With BLYP, we obtain for the (1 0 1) face of platinum aluminum germanide (PtAl$_4$Ge) (P4/mmm, #123) (3.4-Å-thick slab) (remark: doubtful) a work function φ of 3.5 eV. Calculations on a (100) film of LaPdGe2Si (about 11 Å thick (on the ordered crystal's own axes)) with rev-vdW-DF2 yield a work function φ of 4.0 eV. Calculations on the (1 0 0) face of Ba-Pd-Ga compound Ba$_3$Pd$_2$Ga$_2$ (Immm, #71) (10.9-Å-thick slab) with DFT (PBEsol) yield a work function φ of 2.7 eV. With optB88-vdW, we obtain for the (0 0 1) face of Sr-Pt-Ga compound SrPt$_4$Ga$_2$ (P4$_2$/mnm, #136) (10.0-Å-thick slab) a work function φ of 4.0 eV. Calculations on a (11-20)-oriented slab of zirconium tantalum tungsten carbide (ZrTa$_2$WC$_4$) (~8 Å thick, outermost Ta replaced by Hf) with DFT (r2SCAN) yield a work function φ of 3.4 eV. With DFT (PBEsol), we obtain for the (1 0 0) face of Ca-Ir-In compound CaIr$_2$In$_7$ (I4/mmm, #139) (6.8-Å-thick slab) a work function φ of 4.1 eV. Calculations on the (11-20) face of magnesium iridium platinum silicide (Mg$_4$IrPtSi$_2$) (P-6m2, #187) (6.3-Å-thick slab) with DFT (r2SCAN) yield a work function φ of 4.1 eV. With vdW-DF3-opt2, we obtain for a (10-10)-oriented slab of yttrium palladium aluminum silicide (Y$_3$PdAl$_3$Si$_2$) (slab thickness of about 12 Å, indexed in the ordered cell, Y atoms nearest the surface replaced with La) a work function φ of 2.6 eV. Calculations on the (10-11) face of Mg-In compound Mg$_2$In$_7$ (P-31m, #162) (8.4-Å-thick slab) with HSEsol yield a work function φ of 4.0 eV. With DFT (r2SCAN), we obtain for an indium monobismuthide(1 1 0) slab (I4/m, #87) (8.5-Å-thick slab) a work function φ of 4.2 eV. With DFT (r2SCAN), we obtain for the (1 0 0) face of strontium iridium tin antimonide (SrIr$_2$SnSb) (P4/nmm, #129) (8.8-Å-thick slab) a work function φ of 3.8 eV. Calculations on a (0001)-oriented slab of Ta-Ni compound TaNi$_3$ (ca. 13 Å thick) with DFT (r2SCAN) yield a work function φ of 5.0 eV. With vdW-DF3-opt1, we obtain for the (1 1 0) face of Zr-Ru-Ir-Al compound ZrRuIrAl (F-43m, #216) (8.8-Å-thick slab) a work function φ of 4.5 eV. With MS1, we obtain for the (0001) face of Pt-Ag compound Pt$_8$Ag (P-31m, #162) (20.4-Å-thick slab) a work function φ of 5.7 eV. With hybrid DFT (HSE06), we obtain for the (0 0 1) face of Hf-Co-Ni compound Hf$_2$CoNi$_6$ (C2/m, #12) (17.8-Å-thick slab) (remark: doubtful) a work function φ of 4.7 eV. Calculations on the (0 0 1) face of titanium molybdenum carbide (Ti$_4$MoC$_4$) (I4/m, #87) (6.5-Å-thick slab) with HSEsol+SOC yield a work function φ of 4.2 eV. With vdW-DF-cx, we obtain for the (001) surface of YGeBi (Cmcm) (8.3 Å film) a work function φ of 3.5 eV. With vdW-DF-cx, we obtain for a palladium monotelluride(11-20) slab (R3m, #160) (5.5-Å-thick slab) a work function φ of 4.8 eV. Calculations on the (1 0 0) face of Y-Ag-Sn compound Y$_2$Ag$_2$Sn (P4/mbm, #127) (7.6-Å-thick slab) with hybrid DFT (HSE06) yield a work function φ of 3.2 eV. Calculations on a sheet of Hf3Se2 (I4/mmm) (1 layer) with HSE06+D3(BJ) (remark: doubtful) yield a work function φ of 3.8 eV. Calculations on the (11-20) surface of HfZr2TiN4 (P-6m2) (7.7 Å film) with EV93 yield a work function φ of 3.4 eV. With DFT (PBEsol), we obtain for the (0 0 1) face of titanium cobalt nickel silicide (TiCoNi$_2$Si$_2$) (P2$_1$/m, #11) (13.9-Å-thick slab) a work function φ of 4.7 eV. With DFT (r2SCAN), we obtain for the (1 0 1) face of hafnium copper germanide (HfCuGe$_2$) (P4/nmm, #129) (10.4-Å-thick slab) a work function φ of 4.9 eV. With DFT (r2SCAN), we obtain for the (11-20) face of magnesium aluminum boride (MgAlB$_4$) (P6/mmm, #191) (6.1-Å-thick slab) a work function φ of 4.7 eV.